Calculated properties

Rh(cyclo[CCH2CH2CHCHCH2CH2CH])(a) → Rh(a) + cyclo[CCH2CH2CHCHCH2CH2CH](a) on the Rh(211) facet precovered by O at 15.0 per nm², 1.07 nm² surface supercell
functional: rev-vdW-DF2
remark: this method puts whole depositions too far uphill; the surface itself rearranges; the layer rearranges into a higher form than its reference, and a lower one may exist; the search may have missed a lower arrangement of the layer
reaction energy E_rxn, non-interacting separate adsorbates: 0.54 eV

GeSe with an amorphous structure, reaction Ge-Ge + H2 → Ge-H + H-Ge of one molecule with one Ge-Ge bond, at one 2.52 Å bond picked as typical, with the attacked Ge bonded to 4 Ge, and the leaving Ge to 2 Se and 2 Ge at angles of 85°, 114° and 120° to the bond
functional: PBE0-D3(BJ) on r²SCAN+rVV10 geometries
remark: the same calculation in r2SCAN+rVV10 missed its lab check on reaction energies; a learned potential made the glass; other bonds change too
ΔrE relative to the infinitely separated molecule and glass, negative if exoergic: 0.73 eV

elementary step SiH4* → SiH3* + H* on the Ni/Si-terminated NiSi(111) surface precovered by 1.3 iPr-amd nm⁻², 1.54 nm² cell, iPr-amd: N,N'-diisopropylacetamidinate
functional: optB88-vdW//rev-vdW-DF2
remark: not checked against measurements; an adsorbed state may be short-lived
reaction energy E_rxn, non-interacting separate adsorbates: -0.95 eV

the reaction RuCl2(CO)3* + AlH3* → RuCl(CO)3* + AlH3Cl* on Al/Ru-terminated RuAl(110)
functional: rev-vdW-DF2
remark: this method puts whole depositions too far uphill
reaction energy E_rxn, non-interacting separate adsorbates: -0.42 eV

GeS2 with an amorphous structure, reaction Ge-S + H2S → Ge-SH + H-S of one molecule with one Ge-S bond, single site chosen for a low-energy product: bond length 2.42 Å, Ge under attack with 2 S neighbors, departing S with 2 Ge neighbors and a bond angle of 89°
functional: r²SCAN+rVV10
remark: this method missed its lab check on reaction energies; a learned potential made the glass; other bonds change too; the search may have missed a lower form
ΔrE relative to the infinitely separated molecule and glass, negative if exoergic: -0.19 eV

reaction Ru(C6H6)(chd)* + O* → Ru(chd)* + cyclo[CH(O)CHCHCHCHCH]* on Ru(10-11), chd: 1,3-cyclohexadiene
functional: optB88-vdW//rev-vdW-DF2
remark: this method puts whole depositions too far uphill; an adsorbate's ring lies on the surface, and has nearly left its metal
reaction energy E_rxn, non-interacting separate adsorbates: -2.09 eV

reaction Ti(CH3CH(CH3)O)* + H* → Ti* + CH3CH(CH3)OH* on Si/Ti-terminated C54-TiSi2(131) (axes a < b < c)
functional: RPBE//rev-vdW-DF2
remark: this method puts whole depositions too far uphill
reaction energy E_rxn, non-interacting separate adsorbates: 1.12 eV

the reaction HI* + O* → OH* + I* on Al-terminated D023-ZrAl3(110)
functional: r²SCAN+rVV10//rev-vdW-DF2
remark: not checked against measurements
reaction energy E_rxn, non-interacting separate adsorbates: -1.60 eV

adsorbed NH + adsorbed O → adsorbed OH + adsorbed N over Pt(111)
functional: rev-vdW-DF2
remark: not checked against measurements
reaction energy E_rxn, non-interacting separate adsorbates: 0.38 eV

hydroxylated wurtzite ZnO(0001), with 5.6 bridging OH per nm², reaction O-H* + InCl3 → O-InCl2* + HCl (first ligand exchange), 1.08 nm² cell
functional: r²SCAN+rVV10
remark: not checked against measurements; the polar slab has an unscreened field
reaction energy with reactants and products at infinite separation: -1.01 eV
reaction energy from isolated reactants to adsorbed products (before desorption): -1.53 eV
energy required to desorb the gaseous product: 0.52 eV

silanol-terminated alpha-quartz SiO2 (0001) surface, 9.7 OH nm⁻², all geminal, etch step (*O)SiF3 + HF(g) + HF(g) → *OH + HF(g) + SiF4(g) (HF breaking the last Si-O back bond, with a second HF as the proton's relay; once the site has reacted with 1 HF), surface unit cell of 1.44 nm²
functional: r²SCAN+rVV10
remark: not checked against measurements; other bonds change too
ΔE (separated reactants → separated products): -0.22 eV
reaction energy from the separated reactants to the adsorbed products, before desorption: -0.53 eV
desorption energy of the two gaseous products together: 0.32 eV

Re(0001) with 3.8 O per nm² on its terrace, etch step *ReO2 + *O → ReO3(g) (the Re is an adatom, and takes O from the terrace), 1.05 nm² cell
functional: r²SCAN+rVV10
remark: not checked against measurements; the open-shell product is less sure
reaction energy with the separated products as the final state: 5.42 eV
energy change on desorption of the gaseous product: 4.68 eV
desorption energy of the gaseous product from its lowest adsorbed form found: 4.92 eV

a-Si3N4 surface at coverages of 4.3 nm⁻² for NH2 and 4.3 nm⁻² for NH, etch step (*N)SiF3 + HF(g) + NH3(g) → *NH + NH3(g) + SiF4(g) (HF breaking the last Si-N back bond, with NH3 as the proton's relay; once the site has reacted with 2 HF), Si site, reactant r(Si-F) = 1.57, 1.58, 1.59 Å and r(Si-N) = 1.68 Å, rupture of the 1.68 Å bond, A_cell = 1.16 nm²
functional: r²SCAN+rVV10
remark: not checked against measurements; its edge-sharing tetrahedra may be unusually reactive; one patch of a glass that a learned potential made; one site of one small amorphous model; the reference surface relaxed to a lower form; the surface is metastable, as it has a lower form
ΔE_rxn with reactants and products at infinite separation: -0.77 eV
reaction energy from separated reactants to adsorbed products: -2.13 eV
desorption energy E_des of both gas-phase products: 1.35 eV

ZrO2 with an amorphous structure, reaction Zr-O + CH3OH → Zr-OCH3 + H-O of one molecule with one Zr-O bond, one 2.18 Å Zr–O bond selected for low product energy, attacked Zr with 6 O neighbours, leaving O with 4 Zr neighbours at 100°, 103° and 106° to the bond
functional: PBE0-D3(BJ) on r²SCAN+rVV10 geometries
remark: the same calculation in r2SCAN+rVV10 missed its lab check on reaction energies; a learned potential made the glass; other bonds change too; the search is unsure in glasses with a metal; the attacked bond doesn't fully break
ΔrE relative to the infinitely separated molecule and glass, negative if exoergic: -0.22 eV

otherwise clean (10-10)-oriented InN surface, reaction GaCl2* + H* → GaCl* + HCl(g) (elimination from an adsorbed fragment; the group's Cl leaves with the other site's H) at two bonded surface atoms (In-H and N-GaCl2), surface cell area 1.61 nm²
functional: r²SCAN+rVV10
remark: not checked against measurements; the surface rearranged as it relaxed
energy change of reaction, final state = separated products: 1.43 eV

reaction Co(tmeda)Cl2* → CoCl2* + tmeda* on Co/Si-terminated CoSi2(110), tmeda: tetramethylethylenediamine
functional: optB88-vdW//rev-vdW-DF2
remark: this method puts whole depositions too far uphill
reaction energy E_rxn, non-interacting separate adsorbates: -0.41 eV

reaction AlH(acac)* → AlH* + acac* on Al/Cu-terminated θ-CuAl2(101), acac: acetylacetonate
functional: rev-vdW-DF2
remark: this method puts whole depositions too far uphill
reaction energy E_rxn, non-interacting separate adsorbates: 0.79 eV

InGaZnO4 with an amorphous structure, reaction Zn-O + CH3OH → Zn-OCH3 + H-O of one molecule with one Zn-O bond, at one 1.99 Å bond picked for a low product, with the attacked Zn bonded to 5 O, and the leaving O to 1 Ga, 2 Zn and 1 In at angles of 88°, 104° and 137° to the bond
functional: r²SCAN+rVV10
remark: this method missed its lab check on reaction energies; a learned potential made the glass; other bonds change too; the search is unsure in glasses with a metal; the molecule splits at another bond first; the attacked bond doesn't fully break
ΔrE relative to the infinitely separated molecule and glass, negative if exoergic: 0.08 eV

reaction Rh(cyclo[CCHCHCHCH])* → Rh* + cyclo[CCHCHCHCH]* on Si-terminated MnP-type RhSi(011) (axes b < a < c) precovered with 15.2 Si per nm², 1.58 nm² surface supercell
functional: optB88-vdW//rev-vdW-DF2
remark: this method puts whole depositions too far uphill; the surface itself rearranges; an adsorbed state may be short-lived
reaction energy E_rxn, non-interacting separate adsorbates: 0.44 eV

clean In2O3(111) surface of the bixbyite phase, ligand transfer O* + CF4 → O-CF3* + F*, which hands F to a top In atom (originally bonded to 5 O), surface unit cell of 1.78 nm²
functional: r²SCAN+rVV10
remark: not checked against measurements; the ligand ends on another atom
reaction energy ΔEr from the isolated reactants to the product: -2.01 eV

bare TaC(100), etch step ClF3(g) → Cl (on 1 Ta) + 3 F (each on 1 Ta) (ClF3 breaking its Cl-F bond), 1.29 nm² cell
functional: rev-vdW-DF2//r²SCAN+rVV10
remark: not checked against measurements
reaction energy ΔEr from the isolated reactants to the product: -12.60 eV

CH3CH* → CH3* + CH* on the Al/Cu-terminated η2-CuAl(001) surface, indexed with b < c < a
functional: rev-vdW-DF2
remark: not checked against measurements
reaction energy E_rxn, non-interacting separate adsorbates: -0.01 eV

splitting of chemisorbed Al(C2H5)3Cl into adsorbed Al(C2H5)3 and a chlorine adatom on Al-terminated NiAl(100)
functional: r²SCAN+rVV10//rev-vdW-DF2
remark: this method puts whole depositions too far uphill
reaction energy E_rxn, non-interacting separate adsorbates: -0.16 eV

reaction MoH(NH3)Cp2* → Mo(NH3)Cp2* + H* on Mo/N-terminated β-Mo2N(001)
functional: RPBE//rev-vdW-DF2
remark: this method puts whole depositions too far uphill; an adsorbate's ring lies on the surface, and has nearly left its metal
reaction energy E_rxn, non-interacting separate adsorbates: 0.02 eV